First-principles data

With DD-r2SCAN, we obtain for a phosphorus–indium divacancy in zinc-blende InP (No. 216) (ground-state configuration in each charge state) a lowest principal value of the elastic dipole tensor for q = -2, EF = E_VBM (positive = expansive) of -18.9 eV, an intermediate principal value of the elastic dipole tensor (positive = expansive) for charge state -2, Fermi level at the VBM of -11.2 eV and a P1 in the -2 charge state for EF = Ev (elastic dipole principal values ordered P1 ≥ P2 ≥ P3, positive for dilatation of the crystal) of -10.7 eV.

Calculations on the etch step (*N)2(*NH)SiF + CH2F2(g) → (*N)2SiF2 + *NH(CH2F) (CH2F2 breaking the Si-N back bond (to *NH)) on β-phase Si3N4(0001) with mixed surface termination, 6.0 NH2 plus 6.0 NH per nm² (simulation cell with a 1.50 nm² cross-section parallel to the surface) with HSE06-D3(BJ)//r2SCAN+rVV10 (remark: r2SCAN+rVV10 missed its lab check on barriers; other bonds change too) yield an Eb,rev of 2.14 eV.

With r2SCAN, we obtain for an O atom (bonded to 2 In and 2 Zn; 3.27 Å from the defect) at interstitial H (charge +1; as a hydroxyl; nearest metals Ga at 2.4 Å, Zn at 2.7 Å, Zn at 2.8 Å, Zn at 2.9 Å and Ga at 3.0 Å) in amorphous In-Ga-Zn oxide (In:Ga:Zn = 3:1:1) (remark: not checked against measurements; a learned potential made the glass; without the cell's charged background, about 0.2 eV higher per unit of positive charge; with the core hole its sign may differ) an initial-state contribution to the O 1s binding energy shift from the average over O atoms in the defect-free film of 0.82 eV and an initial-state oxygen 1s core-electron binding energy minus that of the same atom without the defect of 0.28 eV.

Calculations on the reaction MeSH → SMe* + H* (by S-H scission, opening one of the surface's Si-O bonds; MeSH = methanethiol) on amorphous SiO2 with 4.1 OH per nm² (1.45 nm² cell, gas at 10 Pa) with transition-state theory on rev-vdW-DF2//r2SCAN+rVV10 (remark: this method missed its lab check on sticking probabilities; a lower path may exist; one patch of a glass that a learned potential made; the product can fall back, so it assumes a further step that takes 1 s; the slab has a lower form; with estimated vibrations) yield a log10 of the net rate per site in s⁻¹ at 150 °C, for this reaction in the absence of competing ones of -15.1, a log10 of the net rate per site in s⁻¹ at 250 °C, for this reaction in the absence of competing ones of -14.7, a log10 of the net rate per site in s⁻¹ at 350 °C, for this reaction in the absence of competing ones of -14.4 and a log10 of the net rate per site in s⁻¹ at 450 °C, for this reaction in the absence of competing ones of -14.2.